Calculated properties

F⁻-mediated splitting of Ti(OH)2F-OTi(OH)3 (TiO2 model cluster) at its Ti–O bond under aqueous conditions (microsolvated by 3 extra waters, 1 mol/L etchant, metal binds the entering ligand first) was studied in r2SCAN-D4/SMD//B3LYP-D4 (remark: this method missed its lab check; includes the metal's uptake of water; the metal may hold too few waters; forms with a further bridge, which can be much lower, were left out), where its Gibbs energy change ΔG for forming the prereaction complex from the separated reactants at 25 °C equals -16.4 kJ/mol, its free energy of the Ti–F bond-forming transition state TS1 relative to the isolated reactants at 25 °C equals -1.1 kJ/mol and its ΔG(IM2) relative to isolated reactants (bond unbroken, new metal-bound group other than H₂O, T = 25 °C) equals -20.4 kJ/mol.
Within LAK on r2SCAN geometries, an O atom (neighbours In at 2.13 Å (which has 6 O), In at 2.24 Å (5 O), In at 2.25 Å (5 O), In at 2.31 Å (5 O); 2.89 Å from the defect) at an O vacancy holding two H (charge 0; as two H on metals; the missing O was bonded to 3 In; nearest metals In at 2.0 Å, In at 2.1 Å, In at 2.2 Å, In at 3.3 Å and Zn at 3.3 Å) in amorphous In-Zn-O with In:Zn = 5:1 (remark: such values missed their lab check; a learned potential made the glass) is found to have a NQCC C_Q for ¹⁷O of -2.52 MHz and an EFG asymmetry parameter η of 0.46.
the gas-phase dissociative electron attachment e⁻ + Sc(OH)(OEt)2 → Sc(OH)(OEt) + OEt⁻ was studied in r2SCAN-D4//ωB97X-D3(BJ) (remark: not checked against measurements), where its thermochemical threshold at 0 K equals 3.18 eV.
Within optB86b-vdW on r2SCAN geometries, lanthanum impurity atoms dissolved in cubic Al1 Sc1 (space group Pm-3m) (element-rich limits at μ_i = μ_i(pure element) or where a vacancy formation energy reaches zero, other compounds neglected) (remark: the same calculation in r2SCAN missed its lab check; may not be converged with the cell's size; this route is in doubt) is found to have a Sc-rich equilibrium activation enthalpy of diffusion via V_Sc, with its most stable site as the zero of energy of 2.69 eV, an activation energy for Al-vacancy-mediated diffusion at equilibrium under Sc-rich conditions, referenced to the most stable site of 3.13 eV, an activation energy for Sc-vacancy-mediated diffusion at equilibrium under Al-rich conditions, referenced to the most stable site of 1.74 eV and an Al-rich equilibrium activation enthalpy of diffusion via V_Al, with its most stable site as the zero of energy of 5.98 eV.
Within RPBE//rev-vdW-DF2, the elementary step N2O* → NO* + N* on EtCp-covered Rh(111) (1.9 EtCp nm⁻²) (1.57 nm² of surface per periodic cell) is found to have a reverse barrier referenced to the products adsorbed separately of 1.84 eV and an E_a,app (from the gas-phase reactant) of 0.44 eV.
Within PBEsol on r2SCAN geometries, rhenium diffusing by the vacancy mechanism in orthorhombic Rh1 Si1 (space group Pnma) (Rh sublattice, paired with V_Rh, lattice parameters b < a < c) (remark: not checked against measurements; activation energies built on it missed their lab check) is found to have an energy barrier for migration parallel to [010] of 3.00 eV, an upper bound on E_m for in-plane migration in (001) of 3.16 eV, an upper bound on the barrier to 3D long-range migration, E_m of 4.05 eV and a highest transition-state energy among the impurity hops, referenced to the ground-state impurity–vacancy complex of 3.00 eV.
An O atom (bonded to 2 In and 2 Ga; 3.93 Å from the defect) at an O vacancy holding one H (charge -1; as H on metal; the missing O was bonded to 3 In; nearest metals In at 1.9 Å, In at 2.0 Å, In at 2.4 Å, In at 3.0 Å and Ga at 3.5 Å) in amorphous In-Ga-Zn oxide (In:Ga:Zn = 3:2:1) was studied in LAK on r2SCAN geometries (remark: such values missed their lab check; a learned potential made the glass; metals trap two of the electrons, and in HSE06 such forms are almost never as stable as charge +1), where its NQCC C_Q for ¹⁷O equals 2.28 MHz.
Mg(Si)-C(Si) in 4H-SiC (4H polytype, charge 0, spin 1, on the hexagonal site of Si and the quasi-cubic site of Si, about C1 symmetry, nucleus: Si with 4 C at 1.82 to 1.89 Å, 1.86 Å from the atom with the most spin) was studied in DD-PBE0 on HSE06 geometries (remark: the ground state is unsure), where its spin density integrated over the atom's Voronoi cell equals 0.011 electrons.
A gain peak (mostly the umbrella of CH3 bonded to Si) in the infrared difference spectrum (after less before, reacting groups only, field normal to the surface, 20 cm-1 line width) of the step SiMe3(NMe2) → SiMe3* + NMe2* on pristine GaN(10-10) (cell covering 1.0 square nanometres) was studied in r2SCAN+rVV10 (remark: not checked against measurements; the product may have lower forms), where its IR intensity gained per cell (single-line equivalent at equal height) equals 27 km/mol.
Within HSE06 on r2SCAN geometries, a Ga atom (bonded to 4 O; 3.33 Å from the defect) at an O vacancy holding one H (charge -1; as H on metal; the missing O was bonded to 3 In and 1 Ga; nearest metals In at 1.6 Å, Ga at 1.7 Å, In at 2.4 Å, In at 2.4 Å and Ga at 3.6 Å) in amorphous In-Ga-O with In:Ga = 1:1 (remark: such values missed their lab check; a learned potential made the glass; metals trap two of the electrons, and in HSE06 such forms are almost never as stable as charge +1) is found to have a NQCC C_Q for Ga-71 of 20.0 MHz.
Within HSE06-D3(BJ)//r2SCAN+rVV10, the etch step (*Ge)SiF3 → *GeF + SiF2(g) (SiF2 leaving) on Ge(111), with one H on each top Ge atom (1.25 nm² cell) (remark: r2SCAN+rVV10 missed its lab check on barriers; the saddle may be that of another motion) is found to have an activation energy barrier of 2.83 eV, a backward barrier from the surface-bound products of 0.13 eV and an effective barrier (largest energy rise from an earlier to a later state along the pathway, including desorption) of 3.11 eV.
Within r2SCAN on r2SCAN+rVV10 geometries, the reaction Al-O + NH3 → Al-NH2 + H-O of one molecule with one Al-O bond in amorphous LaAlO3 (at one 1.79 Å bond picked as typical, with the attacked Al bonded to 4 O, and the leaving O to 2 Al and 1 La at angles of 93° and 126° to the bond) (remark: barely checked against measurements; a learned potential made the glass; other bonds change too; probably about 0.2 eV too low, to judge by coupled cluster on molecules; the search is unsure in glasses with a metal; the attacked bond doesn't fully break; includes a lasting rearrangement of the glass) is found to have a transition-state energy relative to the gas-phase molecule and pristine glass of 2.53 eV.
Within rev-vdW-DF2, the reaction Hf(NH3)Cp2Cl* → Hf(NH2)Cp2Cl* + H* on Hf/N-terminated HfN(100) is found to have a transition-state N–H bond length for the bond being broken of 1.33 angstrom, a ν‡ (magnitude of the imaginary frequency, fixed slab) of 1261 cm⁻¹, a q_Bader(ads) at the TS of -0.25 e and a ZPE correction to E_a,fwd of -0.09 eV.
the reaction AlF* → Al* + F* on Al-terminated Ni2Al3(10-11) was studied in harmonic transition-state theory on optB88-vdW//rev-vdW-DF2 (remark: the same calculation in rev-vdW-DF2 missed its lab check on barriers), where its log₁₀ of the forward rate constant k_f (s⁻¹) at 200 °C equals 6.2, its log₁₀ of the forward rate constant k_f (s⁻¹) at 300 °C equals 7.3, its log₁₀ of the forward rate constant k_f (s⁻¹) at 400 °C equals 8.1, its log10 k_b (s⁻¹ per site, unit coverages) at 300 °C equals 5.8 and its common logarithm of the reaction probability per molecule striking the surface from the gas at 300 °C equals 0.0.
V(Al)-Sn(Al) in zinc-blende AlAs (space group F-43m) (lowest-energy structure on the migration pathway) was studied in r2SCAN (remark: a rival form or path lies close; not checked against measurements), where its relaxation volume in charge state -2 with the Fermi level at the valence band maximum equals -1.9 Å³ and its relaxation volume ΔV_rel of the -2 charge state, Fermi energy at the conduction band edge equals 4.4 Å³.
Within HSE06, v(O)-Sc(Hf) in ordered Hf0.5Zr0.5O2 (space group Pc) (O site, 2 Hf + 2 Zr neighbours at a mean 2.19 Å, net moment 0 μB at charge -1 and 1 μB at charge -2) (remark: the pair isn't bound at some charges; the host also self-traps holes; such energies were too low in their lab check) is found to have a vertical optical emission energy, defect to valence band, charge -2 before capture of 4.51 eV.
Within HSE06, N(O) in monoclinic ZrO2 (space group P2_1/c) (O site in a shell of 3 Zr, mean radius 2.09 Å, charge states +1 and 0 with net moments of 0 μB and 1 μB respectively) (remark: one charge is never the lowest (negative U)) is found to have a (+1/0) charge transition level above the VBM of 2.02 eV and a (+1/0) charge transition level below the CBM of 3.27 eV.
Within PBEsol, the band of the Si-O stretch of OH bonded to Hf and Si (one mode per cell) at the reacting site after the step O-HfCl3* + H2O2 → O-HfCl2(OOH)* + HCl (earlier: HfCl4 binds at O-H and loses Cl as HCl) on α-cristobalite SiO2(101) with 4.9 single silanols per nm² (1.6 nm² cell) (remark: such values missed their lab check in r2SCAN+rVV10; the product may have lower forms; less sure, as it couples to atoms that were held) is found to have a harmonic vibrational wavenumber ν̃ of 809 cm⁻¹.
Within DD-r2SCAN, N(O) in hexagonal La2O3 (space group P-3m1) (total magnetic moment 0 μB for q = +7 and 1 μB for q = +6, metastable configuration at q = +7) (remark: it has rearranged away from the named sites; a lower electronic state was found; one charge is never the lowest (negative U); an unsure charge correction; such values missed their lab check) is found to have a Franck–Condon shift d_FC in charge state +7, from the geometry of charge state +6 of 1.42 eV, a S_HR in charge state +7, from the geometry of charge state +6 of 38, an energy of the effective phonon mode at charge +7, 1D configuration coordinate for the +7/+6 transition of 33 meV, a Franck–Condon shift d_FC in charge state +6, from the geometry of charge state +7 of 1.68 eV, a S_HR in charge state +6, from the geometry of charge state +7 of 43 and an energy of the effective phonon mode at charge +6, 1D configuration coordinate for the +7/+6 transition of 36 meV.
Ga-doped antipolar orthorhombic Pbca Hf0.5Zr0.5O2 with 12.5% Ga on the cation sites and 3.12% charge-compensating O vacancies on the O sites (epitaxial constraint: polar phase (111), biaxial strain -2%, orientation of lowest energy for this phase, 1 SQS, Hf14Zr14Ga4O62) was studied in HSE06 on r2SCAN+rVV10 geometries (remark: not checked against measurements; the monoclinic phase is strongly distorted), where its total energy minus that of the monoclinic film equals 52.6 meV per formula unit.
Within PBEsol, a (111)-oriented rock-salt MgO/BeO superlattice (1 and 1 cation planes in turn, stress-free, space group R32, pseudocubic axes a ≤ b ≤ c) (remark: not checked against measurements; the rock-salt cell is probably only metastable; functionals disagree on whether it's polar; the structure is a saddle, not a minimum) is found to have a polarization P from ionic displacements and formal charges of 0.0 μC cm⁻².
interstitial H near the interface of amorphous SiO2 on monolayer MoS2 (0.4 Å into the monolayer MoS2 from interface 2, bonded to 1 O at charge +1, bonded to 1 S at charge -1) was studied in HSE06+D3(BJ) (remark: one site in one model; shallow levels aren't counted), where its lowest-energy charge state when the Fermi level lies at the monolayer MoS2 valence-band edge equals 1 e and its energetically most favourable defect charge with the Fermi level at the CB edge of a single MoS2 layer equals -1 e.
Within collision-limit rate theory on ωB97M-V//ωB97X-D3(BJ), the gas-phase proton-transfer reaction ScBr2Cl + HCl → ScBrCl2 + HBr (remark: this method missed its lab check on rates; no saddle was found, and the real rate may be far lower) is found to have a base-10 logarithm of an upper bound on the probability of reaction per collision (100 °C, high-pressure limit) of -0.3, a base-10 logarithm of an upper bound on the probability of reaction per collision (200 °C, high-pressure limit) of -0.3, a base-10 logarithm of an upper bound on the probability of reaction per collision (300 °C, high-pressure limit) of -0.3 and a base-10 logarithm of an upper bound on the probability of reaction per collision (400 °C, high-pressure limit) of -0.3.
As on Ga's site at the Ga core of the perfect 60° dislocation in GaAs (space group F-43m) (Burgers vector 1/2⟨110⟩, line along ⟨110⟩, glide plane (111), core structure: glide set, with a 5/7 ring and a single period, one defect per 16.0 Å of line) was studied in r2SCAN, where its As nearest-neighbour distance at the dislocation core (q = 0) equals 2.41 angstrom, its q_Löwdin(As) at the dislocation core, defect charge q = 0 equals 0.07 e, its separation between the most favourable binding site and the centre of the dislocation core in charge state 0 equals 0.9 angstrom and its excess Voronoi volume of its most stable site in the clean dislocation core, for charge state 0 equals 16.6 %.